First-principles data

According to r²SCAN+rVV10, a polar Pca2_1 ZrO₂(111) slab between the (0001) faces of two ruthenium electrodes shorted together (6 cation planes thick, hcp Ru strained to fit the film, abrupt single-domain model, polarization counted from cubic fluorite, with 1/2 O removed and 1/2 N added for each outermost cation at its top interface, polarized away from the top interface, at the interface that the polarization points away from) (remark: not checked against measurements) has a signed distance from the film's outermost cation plane to its outermost oxygen atom (outward positive) of 0.76 Å.
According to r²SCAN+rVV10, an MFM capacitor at V = 0 (film: Pca21 Hf₀.₅Zr₀.₅O₂ (001), both electrodes: TiN (111) with N termination) (8 cation planes thick, ordered alloy, rock-salt TiN strained to fit the film, abrupt single-domain model, polarization counted from cubic fluorite, with 1/2 O added and 1/2 H added for each outermost cation at its top interface, polarized toward the top interface, at the interface that the polarization points toward) (remark: not checked against measurements; an electrode reconstructed) has a signed distance from the film's outermost cation plane to its outermost oxygen atom (outward positive) of 1.28 Å.